orthorhombic Pt5Cu6Zn (001) (Immm), 5.7 Å film
functional: PET-OMat-S (machine-learned potential)
surface energy σ: 1.72 J/m^2

tetragonal MgScZr (100) (P4/nmm), 8.0 Å film
functional: HSE06
remark: doubtful: it includes the strain energy of another functional's geometry
surface energy σ: 1.38 J/m^2

hexagonal Sc6PdSi2 (10-10) (P-62m), 12.6 Å film
functional: r2SCAN
surface energy σ: 1.22 J/m^2

CeTi2O6 (P-31m), (11-20) surface, 10.1 Å film
functional: r²SCAN+rVV10
surface energy σ: 1.29 J/m^2

tetragonal Tl2MnSnTe4 (100) (I-42m), 4.2 Å film
functional: HSE06
remark: not the ground state
surface energy σ: 0.16 J/m^2

In3Te (Pnma), (001) surface, 16.1 Å film
functional: LDA
remark: doubtful: it includes the strain energy of another functional's geometry
surface energy σ: 0.36 J/m^2

rhombohedral SrTiF6 (strontium hexafluorotitanate) (R-3m), (11-20) surface, 14.3 Å film
functional: HSE06
surface energy σ: 0.10 J/m^2

trigonal Nb10Ge7 (10-10) (P-31m), 13.4 Å film
functional: r2SCAN
surface energy σ: 1.97 J/m^2

MgB4 (Pnma), (001) surface, 11.1 Å film
functional: LDA
remark: doubtful: it includes the strain energy of another functional's geometry
surface energy σ: 2.46 J/m^2

tetragonal TiCuGeSi (101) (P4/nmm), 10.0 Å film
functional: r²SCAN+SOC
remark: doubtful: it includes the strain energy of another functional's geometry
surface energy σ: 1.89 J/m^2

tetragonal Y5Sc4In4 (101) (I4/m), 8.8 Å film
functional: MACE-MPA-0 (machine-learned potential)
surface energy σ: 1.09 J/m^2

rhombohedral CaZrP2 (11-20) (R3m), 3.8 Å film
functional: SOGGA
remark: doubtful: it includes the strain energy of another functional's geometry
surface energy σ: 1.03 J/m^2

tetragonal PuPt2Si2 (100) (P4/nmm), 4.2 Å film
functional: LDA
remark: not the ground state; doubtful: it includes the strain energy of another functional's geometry
surface energy σ: 1.65 J/m^2

cotunnite-type MnF2 (Pnma), (001) surface, 6.9 Å film
functional: HSEsol
remark: not the ground state; doubtful: it includes the strain energy of another functional's geometry
surface energy σ: 0.19 J/m^2

hexagonal MoNi5 (10-10) (P-62m), 15.1 Å film
functional: mBEEF
remark: doubtful: it includes the strain energy of another functional's geometry
surface energy σ: 2.43 J/m^2

tetragonal LiAlSe2 (lithium aluminum selenide) (I-42d), (110) surface, 10.3 Å film
functional: HSEsol
remark: doubtful: it includes the strain energy of another functional's geometry
surface energy σ: 0.56 J/m^2

monoclinic Pt2NiCuAl6 (010) (Cm), 6.2 Å film
functional: SevenNet-0 (machine-learned potential)
surface energy σ: 1.06 J/m^2

rhombohedral AgInSn (11-20) (R3m), 6.7 Å film
functional: optB88-vdW
remark: doubtful: it includes the strain energy of another functional's geometry
surface energy σ: 0.43 J/m^2

tetragonal ScPdAg (110) (I4mm), 9.7 Å film
functional: mBEEF
remark: doubtful: it includes the strain energy of another functional's geometry
surface energy σ: 1.06 J/m^2

monoclinic Rb4NiO4 (010) (C2/m), 12.7 Å film
functional: MACE-MPA-0 (machine-learned potential)
surface energy σ: 0.47 J/m^2

rhombohedral RhPt4 (10-11) (R-3m), 4.8 Å film
functional: LDA
remark: doubtful: it includes the strain energy of another functional's geometry
surface energy σ: 2.61 J/m^2

tetragonal Ti5Ru3 (110) (P4/mmm), 8.6 Å film
functional: PBEsol
surface energy σ: 2.45 J/m^2

monoclinic SbAlTe3 (010) (P21/m), 4.0 Å film
functional: LDA
remark: doubtful: it includes the strain energy of another functional's geometry
surface energy σ: 0.24 J/m^2

tetragonal TiWCr2N2 (110) (P4mm), 4.1 Å film
functional: PBEsol
surface energy σ: 2.16 J/m^2